compound, symmetry, system, theory, remark, result
PbTiO₄, I4₁md, electrons, r²SCAN + SOC, -, maximum PF/τ at 300 K 6.9 ×10¹⁰ W/(m K² s); maximum PF/τ at 600 K 20 ×10¹⁰ W/(m K² s); maximum PF/τ at 900 K 40 ×10¹⁰ W/(m K² s)
BiNiIn₂O₆, R3, -, r²SCAN+U, -, average vibrational frequency of the bismuth atoms 125 cm⁻¹; average vibrational frequency of the nickel atoms 200 cm⁻¹; average vibrational frequency of the indium atoms 165 cm⁻¹; average vibrational frequency of the oxygen atoms 378 cm⁻¹
Li₂TeO₄ (lithium tellurate), P4₁22, -, r2SCAN, -, rms thermal displacement of Li atoms parallel to c at 298 K 0.126 Å; rms thermal displacement of Li atoms normal to the c axis at 298 K 0.111 Å; rms thermal displacement of Te atoms parallel to c at 298 K 0.065 Å; rms thermal displacement of Te atoms normal to the c axis at 298 K 0.065 Å; rms thermal displacement of O atoms parallel to c at 298 K 0.087 Å; rms thermal displacement of O atoms normal to the c axis at 298 K 0.084 Å
MgIn₂Se₄ (magnesium indium selenide), R3̄m, electrons, HSE06 + SOC, -, maximum PF/τ at 300 K 1.5 ×10¹⁰ W/(m K² s); maximum PF/τ at 600 K 4.1 ×10¹⁰ W/(m K² s); maximum PF/τ at 900 K 7.3 ×10¹⁰ W/(m K² s)
LiInRh₄O₈, F4̄3m, -, r2SCAN, -, average vibrational frequency of the lithium atoms 325 cm⁻¹; average vibrational frequency of the indium atoms 165 cm⁻¹; average vibrational frequency of the rhodium atoms 259 cm⁻¹; average vibrational frequency of the oxygen atoms 485 cm⁻¹
Ag₂PdO₂, Immm, -, r2SCAN, "may be too low, without LO-TO splitting", maximum phonon frequency 524 cm⁻¹
SrMgSi, Pnma, electrons, HSE06 + SOC, -, thermopower S with 1e+18 carriers/cm³ at 900 K -90 μV K⁻¹; thermopower S with 1e+19 carriers/cm³ at 900 K -218 μV K⁻¹; thermopower S with 1e+20 carriers/cm³ at 900 K -235 μV K⁻¹; thermopower S with 1e+21 carriers/cm³ at 900 K -123 μV K⁻¹
CrNbVO6, P42nm, -, r²SCAN+U, -, atomic volume 10.5 Å³ per atom
Ho₂O₂S (holmium oxysulfide), P3̄m1, -, r2SCAN, -, square root of the per-axis mean-square displacement (MSD) of Ho at 298 K 0.062 Å; square root of the per-axis mean-square displacement (MSD) of O at 298 K 0.072 Å; square root of the per-axis mean-square displacement (MSD) of S at 298 K 0.072 Å
Mg₂Zn₃SeS₄, I4̄m2, at 600 K, r2SCAN, -, frequency below which phonons contribute 50% of κ_L 54 cm⁻¹; frequency below which phonons contribute 90% of κ_L 109 cm⁻¹
SrMgH₄, Cmc2₁, -, r2SCAN, -, average vibrational frequency of the strontium atoms 110 cm⁻¹; average vibrational frequency of the magnesium atoms 254 cm⁻¹; average vibrational frequency of the hydrogen atoms 911 cm⁻¹
CeCrS₃, Pnma, at 600 K, r2SCAN, -, phonon thermal conductivity along the a axis 1.4 W/m·K; lattice thermal conductivity κ_l in the b direction 3.8 W/m·K; phonon thermal conductivity parallel to c 1.6 W/m·K